Relaxed structures from a DFT study of an O vacancy near the interface of SiO2 on Si(001) (model 3)

They can include metastable forms and reference structures, such as a clean host or a free molecule. Learned potentials proposed many of the starting structures, and made any amorphous part.

A reaction's end (H9NO68Si133), relaxed in r2SCAN:
211
Lattice="10.8886 0 0 0 10.8886 0 0.5359 0.1607 30.0152" pbc="T T T"
O 8.323 2.701 0.24
O 2.815 8.188 0.15
Si 4.391 4.11 0.626
Si 1.659 7.098 0.604
Si 3.933 9.313 0.62
Si 1.287 1.278 0.707
Si 9.137 9.101 0.737
Si 7.247 1.564 0.768
Si 9.44 3.772 0.818
Si 7.453 7.376 0.762
Si 2.816 5.408 1.849
Si 5.578 8.205 1.937
Si 2.83 0.027 1.966
Si 5.669 2.768 2.046
Si 8.326 5.513 1.957
Si 0.088 8.204 1.962
Si 8.296 10.842 2.093
Si 0.048 2.615 2.166
Si 4.228 1.377 3.325
Si 1.489 4.079 3.32
Si 4.223 6.757 3.259
Si 1.456 9.559 3.343
Si 6.983 4.157 3.389
Si 9.714 6.782 3.371
Si 6.84 9.558 3.407
Si 9.633 1.261 3.51
Si 2.851 8.143 4.634
Si 2.855 2.727 4.69
Si 0.16 5.422 4.734
Si 5.559 5.459 4.717
Si 8.277 8.155 4.688
Si 5.53 0.03 4.764
Si 8.291 2.728 4.752
Si 0.143 10.838 4.811
Si 1.502 1.362 6.09
Si 6.916 1.379 6.107
Si 4.21 4.081 6.071
Si 9.678 4.062 6.097
Si 1.52 6.801 6.064
Si 6.928 6.81 6.082
Si 4.173 9.504 6.063
Si 9.63 9.482 6.105
Si 2.861 5.439 7.444
Si 8.294 5.425 7.429
Si 11.016 8.129 7.433
Si 5.555 8.168 7.439
Si 2.834 10.867 7.441
Si 8.284 10.881 7.449
Si 0.135 2.699 7.465
Si 5.56 2.732 7.452
Si 9.649 1.339 8.83
Si 4.199 1.354 8.782
Si 1.505 4.061 8.805
Si 6.939 4.074 8.812
Si 4.215 6.797 8.825
Si 9.665 6.767 8.792
Si 1.467 9.504 8.801
Si 6.911 9.53 8.808
Si 8.283 8.129 10.122
Si 2.867 2.702 10.169
Si 8.28 2.706 10.19
Si 5.59 5.43 10.18
Si 11.023 5.403 10.152
Si 2.83 8.159 10.175
Si 5.544 10.91 10.153
Si 11.009 10.85 10.183
Si 1.515 1.324 11.519
Si 4.24 4.057 11.543
Si 9.671 4.064 11.535
Si 1.487 6.748 11.525
Si 6.959 6.788 11.537
Si 9.616 9.467 11.502
Si 4.19 9.558 11.513
Si 6.873 1.37 11.553
Si 11.045 2.681 12.849
Si 10.942 8.056 12.85
Si 5.574 8.198 12.816
Si 8.203 10.809 12.822
Si 2.903 5.425 12.89
Si 8.321 5.42 12.92
Si 2.853 10.884 12.942
Si 5.556 2.74 13
Si 9.594 1.286 14.065
Si 1.44 9.397 14.129
Si 1.544 4.029 14.212
Si 4.279 6.865 14.205
Si 6.973 4.128 14.349
Si 6.871 9.492 14.276
Si 4.207 1.346 14.389
Si 9.633 6.76 14.356
Si 10.884 10.714 15.364
Si 8.364 2.628 15.542
Si 2.822 8.14 15.536
Si 11.087 5.353 15.595
Si 5.784 5.754 15.649
Si 3.019 2.911 15.712
Si 8.202 8.14 15.685
Si 5.564 10.839 15.727
O 1.052 0.83 16.121
Si 10.1 3.605 16.779
Si 4.242 4.543 16.767
Si 7.284 1.075 16.947
Si 1.803 6.504 16.879
Si 9.419 9.694 16.875
Si 4.004 9.548 16.962
Si 0.815 1.98 17.236
O 2.332 2.582 17.224
O 3.046 5.532 17.391
Si 6.824 7.134 17.352
O 8.393 10.854 17.438
H 3.059 10.507 17.602
O 5.07 3.879 18.02
H 9.72 3.978 18.154
O 10.088 8.941 18.169
O 6.827 1.911 18.277
O 1.149 7.114 18.251
O 11.193 1.232 18.572
Si 5.278 8.515 18.623
Si 6.353 3.336 18.848
O 7.563 4.425 18.875
O 9.599 6.404 18.906
Si 10.668 7.635 18.941
Si 8.024 5.989 19.108
O 5.997 9.919 19.203
H 3.486 5.879 19.345
H 5.072 5.614 19.364
N 4.294 5.855 19.967
Si 10.917 1.275 20.159
O 5.821 3.151 20.351
O 11.046 8.127 20.435
O 9.327 1.237 20.527
H 4.163 5.051 20.58
O 0.693 2.647 20.678
O 7.79 6.268 20.701
Si 5.631 10.425 20.711
O 4.628 0.816 20.761
O 0.679 10.798 20.757
Si 4.585 7.607 20.89
O 3.279 3.05 21.019
Si 4.719 2.353 21.228
O 1.645 5.053 21.375
O 4.903 9.186 21.433
Si 10.899 9.448 21.366
O 7.005 10.964 21.371
O 3.038 7.411 21.482
Si 8.572 0.273 21.611
Si 1.79 3.426 21.567
O 9.307 9.718 21.555
O 5.62 6.83 21.923
Si 7.053 6.161 22.153
Si 2.359 6.197 22.301
O 6.958 4.603 22.632
O 5.226 2.544 22.752
O 0.702 9.201 22.792
O 8.763 0.929 23.07
O 1.521 2.926 23.071
O 3.511 5.35 23.085
O 7.825 6.972 23.327
O 1.353 6.752 23.427
Si 6.209 3.527 23.591
H 1.954 3.353 23.82
Si 0.681 8.114 23.978
O 7.227 2.586 24.42
O 10.072 7.758 24.394
Si 8.089 1.214 24.502
Si 3.919 5.156 24.631
O 5.319 4.361 24.659
Si 8.605 7.225 24.719
O 7.164 10.826 24.928
O 2.721 4.245 25.265
O 1.447 8.705 25.251
O 4.045 6.583 25.356
O 9.31 1.44 25.538
O 8.697 5.814 25.53
O 7.928 8.371 25.653
O 5.418 8.849 25.738
Si 6.869 9.568 25.918
H 2.897 10.649 25.965
O 0.757 2.702 26.144
Si 4.543 7.671 26.446
Si 2.182 9.472 26.466
Si 10.159 2.242 26.645
Si 2.037 3.587 26.579
O 9.36 3.615 26.995
Si 8.969 5.193 27
O 3.249 8.4 27.096
O 3.136 2.642 27.286
O 5.313 4.159 27.417
O 6.932 10.183 27.424
O 5.416 6.844 27.546
O 1.638 4.792 27.571
O 1.089 9.958 27.561
O 5.372 1.447 27.736
O 10.19 6.036 27.688
O 10.367 1.202 27.88
O 7.615 5.365 27.859
Si 4.574 2.828 27.996
Si 6.03 5.452 28.11
Si 6.148 0.23 28.488
Si 0.583 5.526 28.547
Si 11.018 10.769 28.576
O 9.902 9.747 29.175
O 1.379 6.72 29.29
H 7.699 7.307 29.344
O 5.091 10.189 29.295
O 7.208 0.923 29.483
O 4.399 3.12 29.582
O 10.914 4.438 29.597
H 2.346 2.363 29.713
O 5.758 5.359 29.714
O 0.943 0.325 29.898

A reaction's end (H9NO68Si133), relaxed in r2SCAN:
211
Lattice="10.8886 0 0 0 10.8886 0 0.5359 0.1607 30.0152" pbc="T T T"
O 8.325 2.694 0.235
O 2.816 8.183 0.159
Si 4.409 4.08 0.648
Si 1.671 7.083 0.611
Si 3.934 9.308 0.626
Si 1.286 1.268 0.703
Si 9.148 9.076 0.739
Si 7.258 1.55 0.769
Si 9.442 3.749 0.843
Si 7.452 7.364 0.752
Si 2.823 5.393 1.846
Si 5.58 8.199 1.931
Si 2.832 0.031 1.962
Si 8.326 5.509 1.952
Si 0.096 8.193 1.963
Si 5.688 2.755 2.062
Si 8.308 10.83 2.085
Si 0.04 2.585 2.18
Si 4.222 1.385 3.321
Si 1.479 4.076 3.308
Si 4.218 6.759 3.251
Si 1.45 9.568 3.334
Si 6.984 4.166 3.39
Si 9.707 6.787 3.365
Si 6.836 9.564 3.392
Si 9.619 1.252 3.522
Si 2.846 8.155 4.617
Si 5.527 0.043 4.746
Si 2.85 2.742 4.68
Si 8.287 2.74 4.748
Si 0.155 5.431 4.718
Si 5.554 5.473 4.709
Si 8.272 8.17 4.674
Si 0.14 10.843 4.81
Si 1.506 6.823 6.043
Si 4.162 9.53 6.037
Si 1.491 1.386 6.075
Si 6.9 1.403 6.091
Si 4.197 4.106 6.058
Si 9.67 4.085 6.081
Si 6.916 6.836 6.065
Si 9.616 9.5 6.097
Si 11.016 2.732 7.444
Si 5.548 2.762 7.433
Si 2.848 5.475 7.424
Si 8.285 5.457 7.404
Si 5.542 8.207 7.408
Si 11.005 8.152 7.415
Si 2.828 10.897 7.415
Si 8.271 10.914 7.429
Si 4.179 1.393 8.758
Si 9.631 1.384 8.801
Si 1.484 4.106 8.781
Si 6.923 4.118 8.782
Si 9.646 6.803 8.771
Si 4.195 6.854 8.79
Si 1.454 9.543 8.768
Si 6.886 9.574 8.78
Si 5.522 0.068 10.128
Si 2.851 2.756 10.134
Si 11.001 5.448 10.134
Si 5.577 5.5 10.126
Si 8.261 8.179 10.084
Si 10.999 10.901 10.136
Si 8.267 2.759 10.159
Si 2.811 8.21 10.15
Si 9.597 9.529 11.442
Si 1.488 1.385 11.474
Si 6.846 1.436 11.509
Si 9.644 4.119 11.519
Si 4.215 4.151 11.474
Si 1.458 6.809 11.496
Si 6.934 6.848 11.502
Si 4.16 9.617 11.492
Si 11.025 2.732 12.82
Si 10.902 8.126 12.803
Si 5.547 8.252 12.784
Si 8.197 10.878 12.754
Si 2.818 0.077 12.906
Si 5.54 2.862 12.911
Si 2.873 5.486 12.852
Si 8.295 5.495 12.894
Si 9.565 1.345 14.03
Si 1.378 9.48 14.079
Si 1.517 4.089 14.179
Si 4.239 6.922 14.172
Si 6.879 9.562 14.193
Si 4.171 1.519 14.274
Si 6.94 4.209 14.316
Si 9.607 6.838 14.328
Si 10.831 10.78 15.357
Si 5.611 0.169 15.497
Si 8.37 2.734 15.492
Si 2.767 8.227 15.46
Si 11.077 5.428 15.551
Si 5.718 5.795 15.633
Si 2.99 3.017 15.708
Si 8.171 8.216 15.659
O 0.98 0.932 16.085
Si 3.967 9.861 16.586
Si 10.079 3.704 16.778
Si 4.168 4.652 16.826
Si 7.255 1.214 16.873
Si 1.755 6.608 16.86
Si 9.351 9.781 16.88
Si 0.778 2.046 17.243
O 2.297 2.64 17.205
Si 6.757 7.196 17.288
H 3.068 10.772 17.343
O 2.997 5.672 17.421
O 8.313 10.956 17.394
O 4.933 3.985 18.105
H 9.617 4.117 18.116
Si 5.187 8.762 18.126
O 6.737 2.043 18.179
O 0.967 7.186 18.161
O 9.951 9.042 18.221
O 11.213 1.245 18.573
Si 6.243 3.42 18.861
O 7.441 4.521 18.934
O 9.408 6.512 18.948
Si 10.529 7.693 18.929
H 4.123 8.123 18.933
O 5.899 9.93 19.065
Si 7.827 6.098 19.196
H 4.185 6.224 19.374
N 4.919 6.284 20.068
Si 10.925 1.21 20.161
O 5.766 3.072 20.356
H 5.054 5.345 20.434
O 11.023 8.104 20.414
O 9.33 1.123 20.494
Si 5.652 10.298 20.622
O 0.658 2.573 20.745
O 7.668 6.343 20.814
O 0.705 10.738 20.76
O 4.67 0.679 20.868
O 3.249 2.86 21.116
Si 4.725 2.249 21.28
O 5.02 8.956 21.268
O 7.057 10.744 21.259
Si 4.668 7.378 21.381
Si 10.943 9.387 21.394
O 1.639 4.939 21.453
Si 8.582 0.184 21.598
Si 1.78 3.308 21.638
O 9.372 9.665 21.678
O 3.088 7.291 21.779
Si 7.153 6.119 22.341
Si 2.327 6.025 22.443
O 5.68 6.78 22.508
O 7.08 4.532 22.717
O 5.3 2.485 22.778
O 0.791 9.066 22.781
O 8.663 0.929 23.021
O 1.48 2.827 23.147
O 3.483 5.161 23.181
O 8.106 6.913 23.373
O 1.3 6.606 23.544
Si 6.268 3.463 23.642
H 1.969 3.209 23.885
Si 0.774 8.06 24.037
Si 8.103 1.148 24.51
O 7.237 2.515 24.519
O 10.195 7.838 24.631
O 5.388 4.313 24.702
Si 3.962 5.053 24.712
Si 8.743 7.201 24.826
O 7.215 10.735 24.938
O 1.67 8.712 25.192
O 2.799 4.124 25.362
O 4.054 6.504 25.399
O 9.37 1.369 25.493
O 8.798 5.763 25.582
O 7.949 8.291 25.727
O 5.445 8.782 25.734
Si 6.895 9.498 25.946
H 3.009 10.647 26.098
O 0.788 2.628 26.169
Si 4.579 7.608 26.463
Si 2.276 9.442 26.499
Si 10.184 2.165 26.634
Si 2.055 3.502 26.65
O 9.387 3.532 27.007
Si 9.002 5.109 27.044
O 3.308 8.348 27.146
O 3.121 2.547 27.392
O 5.273 4.124 27.441
O 6.938 10.136 27.442
O 1.104 9.878 27.535
O 1.646 4.732 27.604
O 5.473 6.797 27.553
O 5.407 1.42 27.732
O 10.192 5.964 27.763
O 10.368 1.118 27.862
O 7.625 5.258 27.866
Si 4.582 2.774 28.038
Si 6.044 5.392 28.123
Si 6.163 0.2 28.495
Si 0.61 5.477 28.59
Si 11.052 10.706 28.56
O 9.938 9.697 29.177
O 1.403 6.693 29.296
H 7.7 7.293 29.333
O 5.089 10.179 29.299
O 7.223 0.894 29.491
O 4.442 3.058 29.627
H 2.33 2.399 29.746
O 10.968 4.395 29.656
O 5.774 5.32 29.726
O 0.999 0.299 29.855

A reaction's end (H9NO68Si133), relaxed in HSE06:
211
Lattice="10.8886 0 0 0 10.8886 0 0.5359 0.1607 30.0152" pbc="T T T"
O 2.825 8.183 0.181
O 8.322 2.705 0.275
Si 4.403 4.119 0.639
Si 1.669 7.094 0.629
Si 3.94 9.308 0.648
Si 1.296 1.273 0.728
Si 7.25 1.564 0.792
Si 9.441 3.772 0.847
Si 7.468 7.378 0.798
Si 9.152 9.107 0.761
Si 2.832 5.412 1.872
Si 2.828 0.016 1.991
Si 8.332 5.512 1.989
Si 0.096 8.2 1.983
Si 5.587 8.204 1.962
Si 5.669 2.768 2.063
Si 8.301 10.843 2.113
Si 0.055 2.61 2.183
Si 4.229 1.375 3.339
Si 1.498 4.077 3.332
Si 4.232 6.758 3.281
Si 6.984 4.155 3.408
Si 9.722 6.782 3.392
Si 1.459 9.553 3.366
Si 6.847 9.558 3.424
Si 9.639 1.261 3.527
Si 2.859 2.725 4.702
Si 0.169 5.42 4.745
Si 5.564 5.458 4.734
Si 2.857 8.14 4.65
Si 8.282 8.155 4.699
Si 5.534 0.031 4.774
Si 8.294 2.727 4.764
Si 0.147 10.836 4.825
Si 1.506 1.362 6.099
Si 6.92 1.379 6.115
Si 4.213 4.08 6.08
Si 9.684 4.061 6.103
Si 1.526 6.798 6.074
Si 6.934 6.809 6.092
Si 4.178 9.504 6.072
Si 9.633 9.482 6.115
Si 8.3 5.424 7.431
Si 11.02 8.127 7.436
Si 5.559 8.168 7.444
Si 2.839 10.867 7.445
Si 0.138 2.698 7.468
Si 5.564 2.731 7.455
Si 2.865 5.437 7.451
Si 8.287 10.88 7.453
Si 9.651 1.339 8.83
Si 4.203 1.353 8.782
Si 1.507 4.061 8.806
Si 6.943 4.074 8.81
Si 4.218 6.797 8.826
Si 9.669 6.766 8.791
Si 1.469 9.503 8.799
Si 6.914 9.53 8.809
Si 11.025 5.405 10.149
Si 8.287 8.128 10.115
Si 5.547 10.91 10.15
Si 2.87 2.702 10.162
Si 8.281 2.705 10.187
Si 5.593 5.429 10.173
Si 2.83 8.159 10.171
Si 11.011 10.849 10.176
Si 1.518 1.323 11.506
Si 6.874 1.37 11.549
Si 4.242 4.056 11.531
Si 9.671 4.066 11.524
Si 1.489 6.749 11.52
Si 6.96 6.789 11.525
Si 9.618 9.467 11.492
Si 4.189 9.559 11.503
Si 11.047 2.682 12.828
Si 10.943 8.06 12.841
Si 5.573 8.197 12.798
Si 8.205 10.805 12.81
Si 2.907 5.425 12.876
Si 8.319 5.421 12.903
Si 2.853 10.885 12.928
Si 5.553 2.74 12.988
Si 9.601 1.287 14.043
Si 1.442 9.403 14.118
Si 1.544 4.028 14.188
Si 4.28 6.865 14.188
Si 6.968 4.133 14.328
Si 9.626 6.762 14.336
Si 6.867 9.488 14.257
Si 4.204 1.345 14.374
Si 10.877 10.714 15.35
Si 8.363 2.629 15.504
Si 2.826 8.141 15.517
Si 11.086 5.354 15.558
Si 5.78 5.754 15.633
Si 3.008 2.91 15.695
Si 8.184 8.129 15.668
Si 5.563 10.836 15.703
O 1.027 0.811 16.145
Si 10.092 3.613 16.737
Si 4.232 4.545 16.744
Si 1.796 6.504 16.847
Si 9.4 9.689 16.841
Si 7.282 1.081 16.909
Si 4.012 9.544 16.945
Si 0.8 1.99 17.227
O 2.316 2.584 17.198
Si 6.816 7.127 17.344
O 3.036 5.534 17.361
O 8.385 10.858 17.396
H 3.066 10.504 17.576
O 5.07 3.897 17.996
H 9.694 4.006 18.099
O 10.073 8.935 18.129
O 6.821 1.927 18.227
O 1.129 7.113 18.21
O 11.177 1.293 18.585
Si 5.27 8.509 18.616
Si 6.343 3.338 18.825
O 7.553 4.425 18.875
O 9.589 6.411 18.895
Si 10.658 7.641 18.909
Si 8.021 5.985 19.109
O 5.985 9.908 19.2
H 5.042 5.619 19.335
H 3.463 5.908 19.323
N 4.271 5.863 19.941
Si 10.908 1.292 20.171
O 5.8 3.13 20.318
O 11.048 8.146 20.393
O 9.322 1.243 20.546
H 4.127 5.055 20.543
O 0.681 2.65 20.721
O 7.806 6.257 20.704
Si 5.628 10.409 20.709
O 0.675 10.807 20.736
O 4.628 0.799 20.766
Si 4.581 7.596 20.877
O 3.272 3.033 21.026
Si 4.714 2.339 21.217
Si 10.903 9.454 21.339
O 1.65 5.042 21.405
O 4.902 9.168 21.426
O 7.006 10.94 21.362
O 3.041 7.398 21.483
O 9.314 9.715 21.539
Si 8.569 0.261 21.612
Si 1.794 3.417 21.593
O 5.626 6.815 21.889
Si 7.056 6.154 22.148
Si 2.362 6.196 22.316
O 6.951 4.6 22.631
O 5.235 2.537 22.732
O 0.71 9.201 22.76
O 8.75 0.896 23.079
O 1.545 2.914 23.097
O 3.51 5.359 23.108
O 7.81 6.961 23.336
O 1.353 6.766 23.429
Si 6.205 3.518 23.581
H 1.965 3.351 23.843
Si 0.673 8.13 23.959
O 7.226 2.579 24.404
O 10.06 7.78 24.357
Si 8.088 1.213 24.506
Si 3.923 5.149 24.646
O 5.308 4.333 24.655
Si 8.606 7.237 24.714
O 7.164 10.836 24.961
O 1.423 8.73 25.236
O 2.72 4.256 25.289
O 4.076 6.572 25.367
O 9.314 1.462 25.528
O 8.729 5.839 25.54
O 7.93 8.382 25.649
O 5.425 8.847 25.767
Si 6.871 9.572 25.94
H 2.891 10.651 25.963
O 0.763 2.704 26.166
Si 4.543 7.668 26.458
Si 2.17 9.474 26.455
Si 10.16 2.248 26.647
Si 2.039 3.591 26.6
O 9.366 3.626 26.994
Si 8.98 5.205 27.006
O 3.232 8.393 27.074
O 3.147 2.653 27.302
O 5.333 4.154 27.433
O 6.926 10.185 27.447
O 1.634 4.784 27.598
O 5.4 6.841 27.57
O 1.084 9.958 27.557
O 10.197 6.033 27.714
O 5.369 1.448 27.773
O 7.619 5.386 27.849
O 10.356 1.193 27.869
Si 4.581 2.835 28.015
Si 6.037 5.455 28.121
Si 6.151 0.231 28.516
Si 0.586 5.522 28.575
Si 11.021 10.773 28.577
O 9.921 9.753 29.203
O 1.39 6.705 29.322
O 5.104 10.19 29.332
H 7.72 7.296 29.383
O 7.211 0.925 29.508
O 4.396 3.144 29.595
O 10.91 4.444 29.628
O 5.779 5.356 29.725
H 2.394 2.365 29.766
O 0.96 0.349 29.881

A reaction's end (H9NO68Si133), relaxed in HSE06:
211
Lattice="10.8886 0 0 0 10.8886 0 0.5359 0.1607 30.0152" pbc="T T T"
O 2.811 8.189 0.167
O 8.306 2.712 0.278
Si 1.651 7.102 0.611
Si 3.93 9.312 0.632
Si 1.288 1.284 0.729
Si 4.407 4.126 0.659
Si 7.24 1.566 0.79
Si 7.465 7.382 0.8
Si 9.15 9.11 0.765
Si 9.419 3.783 0.853
Si 2.821 5.423 1.863
Si 2.827 0.026 1.982
Si 8.324 5.522 2.002
Si 0.096 8.209 1.984
Si 5.579 8.213 1.953
Si 5.676 2.777 2.076
Si 8.3 10.85 2.111
Si 0.045 2.622 2.18
Si 4.228 1.382 3.337
Si 1.495 4.087 3.327
Si 4.227 6.767 3.274
Si 6.986 4.163 3.421
Si 9.725 6.791 3.393
Si 1.463 9.563 3.362
Si 6.845 9.565 3.417
Si 9.637 1.27 3.526
Si 2.863 8.153 4.646
Si 2.862 2.738 4.697
Si 0.176 5.432 4.745
Si 5.562 5.472 4.732
Si 8.287 8.168 4.695
Si 5.539 0.042 4.77
Si 8.302 2.738 4.769
Si 0.152 10.848 4.821
Si 1.514 1.374 6.094
Si 6.926 1.389 6.113
Si 4.218 4.092 6.079
Si 9.695 4.074 6.103
Si 1.534 6.811 6.071
Si 6.941 6.822 6.085
Si 4.187 9.517 6.067
Si 9.64 9.494 6.112
Si 8.312 5.44 7.425
Si 2.876 5.455 7.449
Si 0.143 8.142 7.432
Si 5.573 8.185 7.436
Si 2.852 10.883 7.439
Si 0.153 2.714 7.466
Si 5.576 2.746 7.452
Si 8.298 10.896 7.45
Si 4.217 1.369 8.778
Si 9.667 1.355 8.824
Si 1.522 4.077 8.804
Si 6.961 4.09 8.804
Si 4.237 6.816 8.817
Si 9.683 6.78 8.787
Si 1.487 9.518 8.792
Si 6.927 9.546 8.805
Si 11.043 5.421 10.147
Si 8.305 8.147 10.108
Si 5.563 10.927 10.146
Si 2.891 2.723 10.158
Si 8.307 2.727 10.181
Si 5.613 5.45 10.162
Si 2.856 8.181 10.164
Si 11.034 10.869 10.166
Si 1.539 1.344 11.498
Si 6.897 1.391 11.533
Si 4.266 4.082 11.522
Si 9.697 4.081 11.531
Si 1.521 6.766 11.505
Si 6.981 6.806 11.516
Si 9.645 9.485 11.478
Si 4.206 9.582 11.509
Si 11.086 2.699 12.836
Si 10.985 8.082 12.817
Si 5.596 8.211 12.793
Si 8.237 10.833 12.787
Si 2.93 5.444 12.874
Si 8.341 5.447 12.899
Si 2.87 10.92 12.932
Si 5.586 2.769 12.969
Si 9.631 1.3 14.038
Si 1.454 9.432 14.116
Si 1.593 4.038 14.204
Si 4.302 6.882 14.187
Si 6.91 9.509 14.224
Si 6.996 4.15 14.322
Si 9.687 6.778 14.306
Si 4.226 1.404 14.36
Si 10.906 10.748 15.371
Si 8.418 2.664 15.492
Si 2.839 8.168 15.505
Si 11.117 5.358 15.555
Si 5.79 5.749 15.629
Si 8.29 8.185 15.609
Si 5.612 10.891 15.637
Si 3.07 2.96 15.746
O 1.084 0.877 16.088
Si 10.137 3.621 16.77
Si 1.79 6.543 16.847
Si 7.296 1.145 16.871
Si 4.245 4.619 16.851
Si 4.041 9.632 16.866
Si 9.421 9.748 16.881
Si 0.856 1.985 17.246
O 2.365 2.596 17.232
Si 6.962 7.111 17.224
O 3.04 5.62 17.402
O 8.359 10.896 17.404
H 3.143 10.555 17.606
O 6.747 2.022 18.127
H 9.703 4.037 18.114
O 5.043 4.075 18.169
O 1.073 7.163 18.172
O 10.009 8.958 18.189
Si 5.417 8.512 18.331
O 0.385 1.182 18.562
Si 6.331 3.39 18.874
O 7.571 4.446 18.927
Si 10.632 7.66 18.942
O 9.562 6.43 18.989
H 3.743 6.998 19.078
Si 7.99 6.014 19.152
O 6.011 9.656 19.331
H 5.186 6.349 19.411
N 4.678 7.229 19.414
Si 11.02 1.201 20.158
O 5.876 3.021 20.354
O 11.084 8.116 20.414
H 3.572 8.983 20.355
O 9.441 1.187 20.525
O 0.764 2.569 20.683
O 7.607 6.363 20.694
O 4.705 0.688 20.796
Si 5.749 10.335 20.805
O 0.781 10.735 20.775
O 3.322 2.91 21
Si 4.763 2.248 21.231
Si 4.348 7.93 21.163
O 7.144 10.994 21.241
Si 10.992 9.397 21.397
O 1.633 4.903 21.47
Si 8.68 0.249 21.613
Si 1.867 3.292 21.599
O 9.412 9.697 21.609
O 2.932 7.265 21.673
O 5.319 9.146 21.802
O 5.342 6.713 21.852
Si 6.817 6.182 22.133
Si 2.31 6.015 22.438
O 6.843 4.61 22.583
O 5.245 2.461 22.76
O 0.8 9.065 22.804
O 8.801 0.889 23.081
O 1.63 2.722 23.088
O 3.468 5.183 23.195
O 7.546 6.975 23.357
O 1.269 6.57 23.545
Si 6.198 3.495 23.568
H 2.038 3.153 23.842
Si 0.584 7.969 23.972
O 9.91 7.699 24.142
O 7.283 2.595 24.356
Si 8.101 1.209 24.489
O 5.337 4.267 24.703
Si 3.942 5.065 24.716
Si 8.478 7.219 24.654
O 7.146 10.847 24.933
O 1.188 8.526 25.349
O 2.76 4.179 25.386
O 4.098 6.528 25.365
O 9.304 1.435 25.545
O 8.655 5.841 25.513
O 7.915 8.396 25.628
H 2.721 10.507 25.735
O 5.404 8.845 25.764
Si 6.851 9.583 25.915
O 0.742 2.686 26.199
Si 4.523 7.657 26.443
Si 2.058 9.384 26.406
Si 10.131 2.242 26.66
Si 2.017 3.555 26.667
O 9.331 3.626 26.971
Si 8.935 5.205 26.975
O 3.187 8.37 27.022
O 3.091 2.609 27.413
O 6.914 10.201 27.423
O 5.255 4.168 27.459
O 1.602 4.776 27.626
O 5.367 6.853 27.585
O 1.079 9.978 27.554
O 10.159 6.031 27.681
O 5.366 1.461 27.776
O 7.576 5.373 27.831
O 10.321 1.198 27.895
Si 4.554 2.826 28.055
Si 5.999 5.46 28.124
Si 6.145 0.234 28.504
Si 0.541 5.538 28.566
Si 11.012 10.78 28.579
O 9.922 9.749 29.208
O 1.347 6.727 29.311
O 5.097 10.188 29.316
H 7.729 7.285 29.384
O 7.201 0.919 29.511
O 4.42 3.119 29.643
O 10.864 4.476 29.632
O 5.769 5.362 29.734
H 2.381 2.391 29.781
O 0.957 0.358 29.879
